stannite-type ZnCu2SiS4, hole-type charge carriers by r2SCAN+SOC => largest ratio of power factor to scattering time at 300 K 16 ×10¹⁰ W/(m K² s), largest ratio of power factor to scattering time at 600 K 46 ×10¹⁰ W/(m K² s), largest ratio of power factor to scattering time at 900 K 65 ×10¹⁰ W/(m K² s)
Cd2HgTe3 [Cmc2_1], negative charge carriers (e⁻) by r2SCAN+SOC (remark: The undoped crystal's own electrons and holes change the coefficient by 10 μV/K or more up to 10¹⁸ per cm³ at 900 K, and the second set's often at heavier doping and lower temperature too. Those values hang on the gap, and on giving electrons and holes the same relaxation time. r2SCAN usually makes a gap too narrow. HSE06 gives these bands a gap of 0.76 eV) => largest ratio of power factor to scattering time at 300 K 0.85 ×10¹⁰ W/(m K² s), largest ratio of power factor to scattering time at 600 K 2.4 ×10¹⁰ W/(m K² s), largest ratio of power factor to scattering time at 900 K 4.4 ×10¹⁰ W/(m K² s)
SrZr4P6O24 [R-3], hole-type charge carriers by r2SCAN+SOC (remark: The holes are so heavy that they may hop rather than move in bands, which the calculation assumes) => largest ratio of power factor to scattering time at 300 K 3.4 ×10¹⁰ W/(m K² s), largest ratio of power factor to scattering time at 600 K 3.3 ×10¹⁰ W/(m K² s), largest ratio of power factor to scattering time at 900 K 3.4 ×10¹⁰ W/(m K² s)
ZnBa2F6 [I4/mmm], negative charge carriers (e⁻) by HSE06+SOC => largest ratio of power factor to scattering time at 300 K 3.1 ×10¹⁰ W/(m K² s), largest ratio of power factor to scattering time at 600 K 8.4 ×10¹⁰ W/(m K² s), largest ratio of power factor to scattering time at 900 K 15 ×10¹⁰ W/(m K² s)
ZnCu2SiSe3S [Cm], negative charge carriers (e⁻) by HSE06+SOC => maximum power factor divided by relaxation time at 300 K with a Seebeck coefficient magnitude of at least 100 μV/K 1.7 ×10¹⁰ W/(m K² s), maximum power factor divided by relaxation time at 600 K with a Seebeck coefficient magnitude of at least 100 μV/K 5.4 ×10¹⁰ W/(m K² s)
U2K2O7 [P2_1/c], negative charge carriers (e⁻) by r2SCAN+SOC => largest ratio of power factor to scattering time at 300 K 8.3 ×10¹⁰ W/(m K² s), largest ratio of power factor to scattering time at 600 K 12 ×10¹⁰ W/(m K² s), largest ratio of power factor to scattering time at 900 K 12 ×10¹⁰ W/(m K² s)
SrZnSn [P63/mmc], electrons by r2SCAN+SOC (remark: The undoped crystal's own electrons and holes change the coefficient by 10 μV/K or more up to 10²¹ per cm³ at 300 K, up to 10²¹ at 600 K and up to 10²¹ at 900 K, and the second set's often at heavier doping and lower temperature too. Those values hang on the overlap, and on giving electrons and holes the same relaxation time. r2SCAN can close a real gap. HSE06 gives these bands no gap) => largest ratio of power factor to scattering time at 300 K 14 ×10¹⁰ W/(m K² s), largest ratio of power factor to scattering time at 600 K 40 ×10¹⁰ W/(m K² s), largest ratio of power factor to scattering time at 900 K 53 ×10¹⁰ W/(m K² s)
HoLiGe [P-62m], negative charge carriers (e⁻) by HSE06 => largest ratio of power factor to scattering time at 300 K 3.5 ×10¹⁰ W/(m K² s), largest ratio of power factor to scattering time at 600 K 9.9 ×10¹⁰ W/(m K² s), largest ratio of power factor to scattering time at 900 K 15 ×10¹⁰ W/(m K² s)
ZrBa2Se2S2 [I4/mmm], negative charge carriers (e⁻) by r2SCAN+SOC (remark: The undoped crystal's own electrons and holes change the coefficient by 10 μV/K or more up to 10¹⁸ per cm³ at 600 K and up to 10¹⁹ at 900 K, and the second set's often at heavier doping and lower temperature too. Those values hang on the gap, and on giving electrons and holes the same relaxation time. r2SCAN usually makes a gap too narrow. HSE06 gives these bands a gap of 1.03 eV) => largest ratio of power factor to scattering time at 300 K 7.0 ×10¹⁰ W/(m K² s), largest ratio of power factor to scattering time at 600 K 13 ×10¹⁰ W/(m K² s), largest ratio of power factor to scattering time at 900 K 19 ×10¹⁰ W/(m K² s)
hexagonal La2O2S [P-3m1], holes by r2SCAN+SOC => largest ratio of power factor to scattering time at 300 K 10 ×10¹⁰ W/(m K² s), largest ratio of power factor to scattering time at 600 K 25 ×10¹⁰ W/(m K² s), largest ratio of power factor to scattering time at 900 K 40 ×10¹⁰ W/(m K² s)
Ca3ZnGe5O14 [P321], holes by r2SCAN+SOC (remark: The holes are so heavy that they may hop rather than move in bands, which the calculation assumes) => largest ratio of power factor to scattering time at 300 K 15 ×10¹⁰ W/(m K² s), largest ratio of power factor to scattering time at 600 K 17 ×10¹⁰ W/(m K² s), largest ratio of power factor to scattering time at 900 K 15 ×10¹⁰ W/(m K² s)
CsCl-type RbBr [Pm-3m], holes by HSE06+SOC => largest ratio of power factor to scattering time at 300 K 49 ×10¹⁰ W/(m K² s), largest ratio of power factor to scattering time at 600 K 83 ×10¹⁰ W/(m K² s), largest ratio of power factor to scattering time at 900 K 93 ×10¹⁰ W/(m K² s)